DFT results

Calculations on SiH3(NMe2) adsorbed on hydroxylated anatase TiO2(001), with 4.7 terminal OH per nm² (coverage 0.78 per nm², intact) with RPA@PBEsol//r²SCAN+rVV10 (remark: not checked against measurements; the real surface's reconstruction is left out) yield an adsorption energy (negative if bound) of -0.85 eV.
Calculations on CH3C(CH2)CH3 adsorbed on N-terminated ε-TaN(10-11) with optB88-vdW//rev-vdW-DF2 (remark: the same calculation in rev-vdW-DF2 missed its lab check) yield an adsorption energy E_ads (negative = bound) of -1.90 eV and a formation energy referenced to gas-phase CH₄ and H₂ of 1.37 eV.
Calculations on H2O adsorbed on fluorinated bixbyite Y2O3(111), with 9.3 F per nm² (coverage 0.52 per nm², intact) with RPBE-D3//r²SCAN+rVV10 (remark: not checked against measurements; one of several forms of this termination) yield an adsorption energy (negative if bound) of -0.72 eV.
Calculations on AlCl₃ on hydroxylated wurtzite ZnO (101̄0) with 3.0 on-top OH, 3.0 bridging OH and 3.0 co-adsorbed H₂O molecules per nm² (coverage 0.75 per nm², intact) with r²SCAN+rVV10 (remark: not checked against measurements; counts from the monomer, though the vapour can be largely dimers; a bond of the surface opens) yield an adsorption energy (negative if bound) of -2.71 eV.
With r²SCAN+rVV10, we obtain for SiH(NMe2)3 adsorbed on 4H-SiC(0001), with one OH on each top Si atom (coverage 1.02 per nm², intact) (remark: not checked against measurements; an idealized termination) an adsorption energy (negative if bound) of -0.63 eV.
With RPBE-D3//r²SCAN+rVV10, we obtain for HBr adsorbed on a freestanding graphene sheet (coverage 0.77 per nm², intact) (remark: not checked against measurements) an adsorption energy (negative if bound) of -0.19 eV.
With HSE06-D3//r²SCAN+rVV10, we obtain for SiH2(NEt2)2 adsorbed on bare MgO(100) (coverage 0.57 per nm², intact) (remark: not checked against measurements) an adsorption energy (negative if bound) of -2.41 eV.
Calculations on Al(C2H5)3 adsorbed on Al/Ni-terminated NiAl(110) precovered with 6.4 Cl per nm² (0.94 nm² cell) with rev-vdW-DF2 (remark: this method missed its lab check on clean surfaces; the layer rearranges into a higher form than its reference, and a lower one may exist; it may split as it lands; the search may have missed a lower arrangement of the layer) yield an adsorption energy E_ads (negative = bound) of -0.77 eV.
With RPBE-D3//r²SCAN+rVV10, we obtain for HNMe2 adsorbed on fluorinated monoclinic ZrO2(-111), with 18.0 F per nm² (coverage 0.75 per nm², intact) (remark: not checked against measurements; the surface is metastable, as it has a lower form; a bond of the surface opens) an adsorption energy (negative if bound) of -1.07 eV.
With RPBE-D3//r²SCAN+rVV10, we obtain for H₂O/Si(111):F, with each top-layer Si bonded to a single F (coverage 0.87 per nm², intact) (remark: not checked against measurements; an idealized termination) an adsorption energy (negative if bound) of -0.09 eV.
With r²SCAN+rVV10, we obtain for EtCOOH adsorbed on bare RuAl(110) (coverage 1.00 per nm², intact) (remark: this method missed its lab check) an adsorption energy (negative if bound) of -1.11 eV.
With RPA@PBEsol//r²SCAN+rVV10, we obtain for hydroxylated monoclinic HfO₂(001) (7.6 bridging OH per nm²) with adsorbed TiCl₄ (coverage 0.95 per nm², intact) (remark: not checked against measurements) an adsorption energy (negative if bound) of -1.92 eV.
With r²SCAN+rVV10, we obtain for pyridine adsorbed on dried amorphous SiO2, with strained, exposed Si and 1.4 free OH per nm² (coverage 0.69 per nm², intact) (remark: this method missed its lab check; one small patch, and a learned potential made the glass; the surface is metastable, as it has a lower form) an adsorption energy (negative if bound) of -1.85 eV.
Calculations on HCOOH on CH₂CHCH₂-precovered Mo(110) (2.7 CH₂CHCH₂/nm²) (1.12 nm² cell) with r²SCAN+rVV10//rev-vdW-DF2 (remark: the same calculation in rev-vdW-DF2 missed its lab check on clean surfaces) yield an adsorption energy E_ads (negative = bound) of -1.51 eV and a change in adsorption energy relative to the clean surface (positive = weaker binding) of 0.42 eV.
Calculations on MoOCl₄ on Ru(0001) precovered with 0.25 ML O in hcp sites, (2×2) cell (coverage 0.99 per nm², intact) with RPA@PBEsol//r²SCAN+rVV10 (remark: not checked against measurements; at best metastable, as a reacted form is lower in r2SCAN+rVV10) yield an adsorption energy (negative if bound) of -3.11 eV.
With ωB97M-V//r²SCAN+rVV10, we obtain for YCp3 adsorbed on hydroxylated α-Al2O3(0001), with 15.3 bridging OH per nm² (coverage 0.73 per nm², intact) (remark: not checked against measurements) an adsorption energy (negative if bound) of -1.02 eV.